DFT results

- m-HfO2, substitutional Ca impurity at the Hf site (Ca_Hf), spin state with total moment 1 μB for defect charge -1 and 0 μB for defect charge -2: DD-r2SCAN + one-dimensional multiphonon theory with HSE06 coupling (remark: one charge is never the lowest (negative U); the host also self-traps holes; from an extrapolated curve; near or past the s-wave limit, so it only shows fast capture; such values missed their lab check badly, and real capture can be far faster) direct nonradiative multiphonon hole capture cross section at T = 300 K, initial charge state -2 3.1e-12 cm²
- wurtzite GaN (P63mc), vacancy of Ga next to interstitial H, net spin 1 μB at charge -1 and 0 μB at charge -2: DD-r2SCAN + one-dimensional multiphonon theory with HSE06 coupling (remark: from an extrapolated curve; other routes probably dominate; such values missed their lab check badly, and real capture can be far faster) direct nonradiative multiphonon hole capture cross section at T = 300 K, initial charge state -2 7.8e-21 cm²
- 4H-SiC (P63mc), Mn on Si's site, on the hexagonal site of Si, net spin 2 μB at charge +1 and 3 μB at charge 0: HSE06 + one-dimensional multiphonon theory (remark: from an extrapolated curve; other routes probably dominate; such values missed their lab check badly, and real capture can be far faster) electron capture cross section by direct multiphonon emission at 300 K for the defect in charge state +1 5.5e-23 cm², electron capture cross section by direct multiphonon emission at 150 K for the defect in charge state +1 4.2e-23 cm², electron capture cross section by direct multiphonon emission at 450 K for the defect in charge state +1 1.7e-22 cm², direct multiphonon electron capture coefficient at 300 K for the defect in charge state +1 1.1e-15 cm³/s, thermal activation energy of σ_n near 300 K, electron capture at q = +1 0.05 eV